Computed values

Ti4H3F5 in P-43m, cubic; HSE06 hybrid DFT; theoretical energy gap: 0.00 eV
CdRbSbCl6 in P312, trigonal; DD-r²SCANH; theoretical energy gap: 5.66 eV
layered MoLiO2 (10-10) surface in R-3m, rhombohedral, 4.0 Å thick; HSE06 hybrid DFT; theoretical energy gap: 0.00 eV
Ru2YCP (100) surface in Cmcm, orthorhombic, 3.7 Å thick; HSE03; theoretical energy gap: 0.00 eV
Cu2CoVZr2 in C2/m, monoclinic; DFT (PBEsol); theoretical energy gap: 0.00 eV
V2WGe6 in C222; HSE06 hybrid DFT; theoretical energy gap: 0.00 eV
GaZnFe4 (010) surface in C2/m, monoclinic, 6.0 Å thick; HSE06 hybrid DFT; theoretical energy gap: 0.00 eV
BaCoTe2O8 in C2/m, (100) surface, 8.4 Å film; HSE06 hybrid DFT; theoretical energy gap: 2.47 eV
Ba2Ca2ZnCd in Pm; HSE06 hybrid DFT; theoretical energy gap: 0.00 eV
AuAg3Ca2Ge2S4Se4 in P2, monoclinic; PBEsol0; theoretical energy gap: 2.17 eV
ordered Ba0.5Sr0.5F, (11-20)-oriented film, film thickness ~9 Å, plane indexed on the ordered lattice, Mg replacing the outermost Ba atoms; DFT (PBEsol); theoretical energy gap: 0.00 eV
ZnAl in P4/mmm; HSE06 hybrid DFT; theoretical energy gap: 0.00 eV